{"compound": "Al2P2Se6", "space_group": "R3", "method": "r2SCAN+rVV10", "ratio of bulk modulus to shear modulus": 3.24, "longitudinal sound velocity [km/s]": 3.26, "transverse elastic wave velocity v_t [km/s]": 1.52, "average elastic wave velocity v_m [km/s]": 1.71, "Debye temperature [K]": 180, "amorphous limit of the lattice thermal conductivity [W/m-K]": 0.44}
{"compound": "La3Al intermetallic", "space_group": "Pm-3m, No. 221", "method": "DFT-r2SCAN", "B_0 [GPa]": 39}
{"compound": "CaLa3Ru intermetallic", "space_group": "Pm-3m, No. 221", "method": "DFT-r2SCAN", "plasma energy ħω_p [eV]": 2.88, "v_F,rms [×10⁵ m/s]": 3.82, "figure of merit ρ_0λ [×10⁻¹⁶ Ω m²]": 24.5}
{"compound": "CsAlP2Se3S4", "space_group": "C2, No. 5", "method": "r2SCAN+rVV10", "hole effective mass along a direction 2° from [101] [m_e]": 0.50, "effective hole mass parallel to b [m_e]": 1.6, "hole effective mass along a direction 16° from [10−1] [m_e]": 6.4}